First-principles data

With HSE12s, we obtain for scheelite NbLuO<sub>4</sub> (-0.5% equibiaxial strain in (001)) a calculated band gap of 5.7 eV.
Calculations on Al<sub>2</sub>O<sub>3</sub> (P6<sub>3</sub>/mmc) with r2SCAN meta-GGA yield a calculated band gap of 5.3 eV. In the lab, Al2O3 (phase not stated) shows a band gap of 8.8 eV (approximate).